DFT results

rubidium zinc aluminum bromide (RbZnAlBr<sub>6</sub>) (P312, no. 149) was studied in PET-OMAD-S (machine-learned potential), where its shear modulus (VRH average) equals 7.46 GPa, its modulus of elasticity (Hill average) equals 19.54 GPa, its elastic stiffness c11 equals 37.81 GPa, its elastic stiffness c12 equals 16.15 GPa, its elastic stiffness c13 equals 10.57 GPa and its elastic stiffness c33 equals 17.73 GPa.
Ge3PbC4 (Pm) was studied in PET-OMAD-S (machine-learned potential) (remark: doubtful: the cell is unstable against strain in DFT), where its shear modulus (VRH average) equals 27.71 GPa, its modulus of elasticity (Hill average) equals 73.75 GPa, its ν<sub>VRH</sub> equals 0.331, its longitudinal acoustic velocity (polycrystalline average) equals 4.026 km/s, its polycrystalline transverse sound velocity equals 2.025 km/s and its Debye temperature derived from elastic moduli equals 277.0 K.
Within PET-OMAD-S (machine-learned potential), CdAs2 (Pna21) is found to have a shear modulus (VRH average) of 17.95 GPa, a modulus of elasticity (Hill average) of 47.80 GPa, a ν<sub>VRH</sub> of 0.331, a longitudinal acoustic velocity (polycrystalline average) of 3.643 km/s, a polycrystalline transverse sound velocity of 1.829 km/s and a Debye temperature derived from elastic moduli of 203.4 K.
BaSrZn4O6 (C2/m) was studied in MACE-MPA-0+D3(BJ) (machine-learned potential), where its shear modulus (VRH average) equals 57.60 GPa, its modulus of elasticity (Hill average) equals 149.3 GPa, its maximum phonon frequency at Γ (simulation cell) equals 525.4 cm^-1, its enthalpy of mixing ΔH<sub>mix</sub> from the Immm end members SrZn<sub>2</sub>O<sub>3</sub> and BaZn<sub>2</sub>O<sub>3</sub> equals 9.555 meV/atom, its ν<sub>VRH</sub> equals 0.296 and its longitudinal acoustic velocity (polycrystalline average) equals 5.684 km/s.
In<sub>2</sub>S<sub>2</sub>Se (I4<sub>1</sub>md, no. 109) was studied in PET-OMat-S (machine-learned potential), where its shear modulus (VRH average) equals 3.83 GPa, its modulus of elasticity (Hill average) equals 10.70 GPa, its elastic stiffness c11 equals 29.01 GPa, its elastic stiffness c12 equals 16.29 GPa, its elastic stiffness c13 equals 9.18 GPa and its elastic stiffness c33 equals 30.38 GPa.
hafnium zirconium titanium nitride (HfZr<sub>2</sub>Ti<sub>3</sub>N<sub>6</sub>) (C2/m, no. 12) was studied in PET-OMat-S (machine-learned potential), where its shear modulus (VRH average) equals 139.8 GPa, its modulus of elasticity (Hill average) equals 353.3 GPa, its maximum phonon frequency at Γ (simulation cell) equals 541.2 cm^-1, its enthalpy of mixing ΔH<sub>mix</sub> from the R-3m end members HfTiN<sub>2</sub> and ZrTiN<sub>2</sub> equals -0.075 meV/atom, its ν<sub>VRH</sub> equals 0.263 and its longitudinal acoustic velocity (polycrystalline average) equals 7.612 km/s.
the Pd-Ag-Cu compound Pd<sub>3</sub>AgCu<sub>2</sub> (P-3m1, no. 164) was studied in EAM (force field), where its shear modulus (VRH average) equals 41.41 GPa, its modulus of elasticity (Hill average) equals 114.0 GPa, its elastic stiffness c11 equals 230.8 GPa, its elastic stiffness c12 equals 130.9 GPa, its elastic stiffness c13 equals 109.1 GPa and its elastic stiffness c33 equals 234.7 GPa.
W2IrRh (P4/mmm) was studied in PET-OMAD-S (machine-learned potential), where its shear modulus (VRH average) equals 160.3 GPa, its modulus of elasticity (Hill average) equals 408.3 GPa, its elastic stiffness c11 equals 604.5 GPa, its elastic stiffness c12 equals 98.47 GPa, its elastic stiffness c13 equals 196.2 GPa and its elastic stiffness c33 equals 518.7 GPa.
Within PET-OMat-S (machine-learned potential), La2TiNbGe2 (P-4m2) is found to have a shear modulus (VRH average) of 25.68 GPa, a modulus of elasticity (Hill average) of 67.74 GPa, an elastic stiffness c11 of 100.9 GPa, an elastic stiffness c12 of 69.45 GPa, an elastic stiffness c13 of 45.66 GPa and an elastic stiffness c33 of 66.10 GPa.
Within MACE-MPA-0 (machine-learned potential), RhCu2 (P-62m) is found to have a shear modulus (VRH average) of 24.67 GPa, a modulus of elasticity (Hill average) of 70.31 GPa, an elastic stiffness c11 of 208.8 GPa, an elastic stiffness c12 of 148.0 GPa, an elastic stiffness c13 of 105.0 GPa and an elastic stiffness c33 of 272.0 GPa.
Within MACE-MPA-0 (machine-learned potential), the Sr-La-Ga compound SrLa<sub>2</sub>Ga<sub>3</sub> (P4/mmm, no. 123) is found to have a shear modulus (VRH average) of 21.92 GPa, a modulus of elasticity (Hill average) of 55.80 GPa, an elastic stiffness c11 of 57.84 GPa, an elastic stiffness c12 of 33.54 GPa, an elastic stiffness c13 of 30.83 GPa and an elastic stiffness c33 of 62.23 GPa.
Within EAM (force field), the Ti-Co-Au compound TiCo<sub>4</sub>Au (F-43m, no. 216) is found to have a shear modulus (VRH average) of 61.77 GPa, a modulus of elasticity (Hill average) of 165.3 GPa, an elastic stiffness c11 of 234.0 GPa, an elastic stiffness c12 of 137.6 GPa, an elastic stiffness c44 of 72.89 GPa and a ν<sub>VRH</sub> of 0.338.
Within optPBE-vdW, cubic perovskite BaSiO<sub>3</sub> (Pm-3m, no. 221) is found to have a shear modulus (VRH average) of 123.1 GPa, a modulus of elasticity (Hill average) of 300.3 GPa, an elastic stiffness c11 of 254.1 GPa, an elastic stiffness c12 of 141.1 GPa and an elastic stiffness c44 of 205.8 GPa.
Within DFT (PBEsol), tetragonal SiS<sub>2</sub> (I-42d, no. 122) is found to have a shear modulus (VRH average) of 19.37 GPa, a modulus of elasticity (Hill average) of 46.95 GPa, an elastic stiffness c11 of 54.73 GPa, an elastic stiffness c12 of -3.25 GPa, an elastic stiffness c13 of 26.64 GPa and an elastic stiffness c33 of 48.22 GPa.
CsRb2I3 (P-3m1) was studied in PET-OMAD-S (machine-learned potential), where its shear modulus (VRH average) equals 4.46 GPa, its modulus of elasticity (Hill average) equals 11.61 GPa, its elastic stiffness c11 equals 15.35 GPa, its elastic stiffness c12 equals 5.40 GPa, its elastic stiffness c13 equals 8.25 GPa and its elastic stiffness c33 equals 13.07 GPa.
the Cs-Rb-Au-Bi compound CsRb<sub>2</sub>Au<sub>3</sub>Bi<sub>2</sub> (R-3m, no. 166) was studied in PET-OMAD-S+D3(BJ) (machine-learned potential), where its shear modulus (VRH average) equals 11.45 GPa, its modulus of elasticity (Hill average) equals 30.12 GPa, its elastic stiffness c11 equals 38.54 GPa, its elastic stiffness c12 equals 20.17 GPa, its elastic stiffness c13 equals 18.64 GPa and its elastic stiffness c33 equals 54.20 GPa.
Within PET-MAD-S 1.6 (machine-learned potential), Hf<sub>3</sub>TaCN<sub>3</sub> (Immm, no. 71) is found to have a shear modulus (VRH average) of 132.6 GPa, a modulus of elasticity (Hill average) of 333.6 GPa, a ν<sub>VRH</sub> of 0.258, a longitudinal acoustic velocity (polycrystalline average) of 5.420 km/s, a polycrystalline transverse sound velocity of 3.095 km/s and a Debye temperature derived from elastic moduli of 452.9 K.
GeSi<sub>7</sub> (Amm2, no. 38) was studied in DFT (PBEsol), where its shear modulus (VRH average) equals 60.56 GPa, its modulus of elasticity (Hill average) equals 148.6 GPa, its ν<sub>VRH</sub> equals 0.227, its empirical-model Hv equals 9.145 GPa and its longitudinal acoustic velocity (polycrystalline average) equals 7.902 km/s.
magnesium tin phosphide (MgSnP<sub>2</sub>) (I-42d, no. 122) was studied in DFT (PBEsol), where its shear modulus (VRH average) equals 25.91 GPa, its modulus of elasticity (Hill average) equals 68.04 GPa, its elastic stiffness c11 equals 83.39 GPa, its elastic stiffness c12 equals 48.53 GPa, its elastic stiffness c13 equals 50.58 GPa and its elastic stiffness c33 equals 80.13 GPa.
Ca<sub>2</sub>In<sub>4</sub>SiGe<sub>3</sub> (Cm, no. 8) was studied in PET-MAD-S 1.6 (machine-learned potential), where its shear modulus (VRH average) equals 28.77 GPa, its modulus of elasticity (Hill average) equals 72.37 GPa, its maximum phonon frequency at Γ (simulation cell) equals 283.4 cm^-1, its enthalpy of mixing ΔH<sub>mix</sub> from the P-3m1 end members CaIn<sub>2</sub>Ge<sub>2</sub> and CaIn<sub>2</sub>Si<sub>2</sub> equals -1.054 meV/atom, its ν<sub>VRH</sub> equals 0.258 and its longitudinal acoustic velocity (polycrystalline average) equals 4.118 km/s.
Within SevenNet-0 (machine-learned potential), Sn<sub>4</sub>Si<sub>3</sub>Ge<sub>3</sub> (Cm, no. 8) is found to have a shear modulus (VRH average) of 16.89 GPa, a modulus of elasticity (Hill average) of 45.87 GPa, a maximum phonon frequency at Γ (simulation cell) of 343.4 cm^-1, an enthalpy of mixing ΔH<sub>mix</sub> from the C2/m end members Sn<sub>2</sub>Si<sub>3</sub> and Sn<sub>2</sub>Ge<sub>3</sub> of -1.923 meV/atom, a ν<sub>VRH</sub> of 0.358 and an empirical-model Hv of 2.551 GPa.
W<sub>2</sub>Mo<sub>2</sub>GeSi<sub>7</sub> (P4mm, no. 99) was studied in PET-MAD-S 1.6 (machine-learned potential), where its shear modulus (VRH average) equals 175.3 GPa, its modulus of elasticity (Hill average) equals 403.2 GPa, its elastic stiffness c11 equals 368.1 GPa, its elastic stiffness c12 equals 107.0 GPa, its elastic stiffness c13 equals 75.74 GPa and its elastic stiffness c33 equals 482.6 GPa.
YZr3 (Pmm2) was studied in MACE-MPA-0 (machine-learned potential), where its shear modulus (VRH average) equals 37.02 GPa, its modulus of elasticity (Hill average) equals 96.08 GPa, its ν<sub>VRH</sub> equals 0.298, its longitudinal acoustic velocity (polycrystalline average) equals 4.612 km/s, its polycrystalline transverse sound velocity equals 2.476 km/s and its Debye temperature derived from elastic moduli equals 281.8 K.
Within PET-MAD-S 1.6 (machine-learned potential), gallium aluminum bismuth antimonide (GaAlBiSb) (Cc, no. 9) is found to have a shear modulus (VRH average) of 25.91 GPa, a modulus of elasticity (Hill average) of 65.56 GPa, a maximum phonon frequency at Γ (simulation cell) of 307.4 cm^-1, an enthalpy of mixing ΔH<sub>mix</sub> from the I-42d end members GaAlBi<sub>2</sub> and GaAlSb<sub>2</sub> of 4.200 meV/atom, a ν<sub>VRH</sub> of 0.265 and a longitudinal acoustic velocity (polycrystalline average) of 3.744 km/s.